Simulation summary

At the r2SCAN level, the (100) surface of La4O4Se2S (Amm2) (ending in half a plane of LaO over Se) shows a Δz of surface La (positive away from the slab center) of -0.13 Å and a Δz of surface O (positive away from the slab center) of -0.20 Å.
At the r2SCAN level, the (10-10) CsK2ScP2O8 surface (P-3m1, #164) (K (out of KPO) termination above O, PO (out of KPO) and 2 O) shows a Δz of surface K (positive away from the slab center) of 0.16 Å.
According to r2SCAN+U, the (211) surface of LaCrO3 (Pm-3m) (ending in half a plane of O over LaCrO) has a Δz of surface O (positive away from the slab center) of 0.30 Å.
At the r2SCAN level, the (210) CuHfSi surface (Pnma, #62) (Si termination above Hf) shows a Δz of surface Si (positive away from the slab center) of 0.01 Å.
At the r2SCAN+rVV10 level, the (211) surface of BaSe (Pm-3m) (ending in BaSe over BaSe) shows a Δz of surface Ba (positive away from the slab center) of -0.17 Å and a Δz of surface Se (positive away from the slab center) of 0.01 Å.
At the r2SCAN level, the (100) Pt2ThGe2 surface (P4/nmm, #129) (Pt2ThGe2 termination above Pt2ThGe2) shows a Δz of surface Th (positive away from the slab center) of -0.26 Å and a Δz of surface Ge (positive away from the slab center) of 0.22 Å.
At the r2SCAN level, the (110) Sn2Rh surface (Cmce, #64) (Sn termination above Rh) shows a Δz of surface Sn (positive away from the slab center) of -0.01 Å.
According to r2SCAN+rVV10, the (10-1) Bi5La6Te surface (C2/m, #12) (Bi5La6Te termination above Bi5La6Te) has a Δz of surface La (positive away from the slab center) of -0.13 Å, a Δz of surface Bi (positive away from the slab center) of 0.10 Å and a Δz of surface Te (positive away from the slab center) of 0.04 Å.
According to r2SCAN, the (110) CuAs2O6 surface (C2/c, #15) (O (out of AsO) termination above As (out of AsO) and 2 O) has a Δz of surface O (positive away from the slab center) of 0.10 Å.
According to r2SCAN, the (001) RuFeO4 surface (P2_1/c, #14) (O termination above O and FeRu) has a Δz of surface O (positive away from the slab center) of -0.05 Å.
According to r2SCAN, the (31-42) Sr6YGaB6O18 surface (R-3, #148) (Sr (out of Sr3B3O4) termination above O, half a layer of O, half a layer of O, Sr2B3O4 (out of Sr3B3O4) and 2 O) has a Δz of surface Sr (positive away from the slab center) of -0.24 Å.
According to r2SCAN+rVV10, a (011) slab of cesium copper tribromide (CsCuBr3) (C222_1, #20) (Br termination above Cu (out of CuBr), half a layer of Br, Br (out of CuBr) and Br) has a Δz of surface Br (positive away from the slab center) of 0.17 Å.
At the r2SCAN+rVV10 level, a (100) slab of ammonium tetrafluoroaluminate (NH4AlF4) (P4_2/mbc, #135) (F termination above H) shows a Δz of surface F (positive away from the slab center) of -0.18 Å.
At the r2SCAN level, the (011) Ta2SrBaO7 surface (Immm, #71) (half a layer of Sr termination above 2 O) shows a Δz of surface Sr (positive away from the slab center) of -0.07 Å.
According to r2SCAN, the (11-20) surface of La3FeSiS7 (P63) (ending in La over La and S) has a Δz of surface La (positive away from the slab center) of -0.24 Å.
At the r2SCAN level, a (001) slab of rubidium tungstate (Rb2WO4) (C2/m, #12) (O termination above O and Rb) shows a Δz of surface O (positive away from the slab center) of -0.08 Å.
At the r2SCAN level, the (001) Sn2Cu2La3 surface (Immm, #71) (La termination above Sn) shows a Δz of surface La (positive away from the slab center) of -0.15 Å.
According to r2SCAN, a (11-20) slab of calcium zinc oxysulfide (CaZnOS) (P6_3mc, #186) (CaZnOS termination above CaZnOS) has a Δz of surface Ca (positive away from the slab center) of -0.14 Å, a Δz of surface Zn (positive away from the slab center) of -0.41 Å, a Δz of surface O (positive away from the slab center) of -0.26 Å and a Δz of surface S (positive away from the slab center) of 0.15 Å.
At the r2SCAN+U level, the (01-12) NiBa2TeO6 surface (R-3m, #166) (Ba termination above O) shows a Δz of surface Ba (positive away from the slab center) of -0.34 Å.
At the r2SCAN level, the (111) surface of YPd3S4 (Pm-3n) (ending in half a plane of Y over Pd3S4) shows a Δz of surface Y (positive away from the slab center) of -0.53 Å.
According to r2SCAN+rVV10, the (001) CuSeO4·5H2O surface (P-1, #2) (half a layer of Cu termination above O) has a Δz of surface Cu (positive away from the slab center) of -0.65 Å.
According to r2SCAN, the (31-1) Mo2Gd2C3 surface (C2/m, #12) (Mo termination above Gd2C3) has a Δz of surface Mo (positive away from the slab center) of -0.26 Å.
At the r2SCAN level, the (100) surface of Ta4MoFe (P4/mmm) (ending in half a plane of Ta2Mo over Ta2Fe) shows a Δz of surface Ta (positive away from the slab center) of -0.33 Å and a Δz of surface Mo (positive away from the slab center) of -0.11 Å.
According to r2SCAN+rVV10, the (100) Au2BaSb2 surface (P2_1/m, #11) (Au termination above BaAuSb) has a Δz of surface Au (positive away from the slab center) of -0.36 Å.
At the r2SCAN level, the (100) FeMnCuS4 surface (P4_122, #91) (half a layer of S termination above half a layer of Mn, half a layer of S and Cu2MnFeS4) shows a Δz of surface S (positive away from the slab center) of -0.06 Å.
According to r2SCAN+rVV10, the (001) surface of MgTe (P42/mnm) (ending in MgTe over MgTe) has a Δz of surface Mg (positive away from the slab center) of -0.41 Å and a Δz of surface Te (positive away from the slab center) of 0.18 Å.
At the r2SCAN level, the (10-11) Ru2CaO6 surface (P-31m, #162) (half a layer of Ca termination above O) shows a Δz of surface Ca (positive away from the slab center) of -0.84 Å.
According to r2SCAN, the (101) scheelite-type potassium pertechnetate surface (K termination above O) has a Δz of surface K (positive away from the slab center) of -0.23 Å.
According to r2SCAN, the (011) surface of Na2Cr2O7 (P-1) (ending in O over O and 2 O) has a Δz of surface O (positive away from the slab center) of 0.08 Å.
According to r2SCAN+rVV10, the (100) surface of BiSeBr (Pnma) (ending in Se over Bi) has a Δz of surface Se (positive away from the slab center) of 0.06 Å.
According to r2SCAN+U, the (11-22) RuFeSrO6 surface (P312, #149) (O termination above 2 O) has a Δz of surface O (positive away from the slab center) of -0.18 Å.
According to r2SCAN+U, the (010) Fe2Rb8O7 surface (P2_1/c, #14) (Rb termination above Rb, O, FeO2, Rb, Rb, O, Rb, Rb, FeO2, O, Rb, Rb, Rb, Rb, O, FeO2, Rb and Rb) has a Δz of surface Rb (positive away from the slab center) of -0.17 Å.